| Crystal | Space group | Case | Method | Remark | Result |
|---|---|---|---|---|---|
| ordered CdS0.5Se0.25Te0.25 | R3m, no. 160 | +2% biaxial strain in the (0001) plane | PET-OMat-S (machine-learned potential) | - | volume 30.2 Å³/atom |
| tungstenite (WS2) | P63/mmc, no. 194 | -0.75% uniaxial strain along [11-20] | LAK | doubtful | mean electron effective mass 0.54 m_e |
| ordered In0.75Al0.25N | Pc, no. 7 | - | GGA-PBE | - | mean electron effective mass 0.08 m_e |
| AlW6 | Fmmm, no. 69 | - | LDA | - | computed band gap 0.00 eV |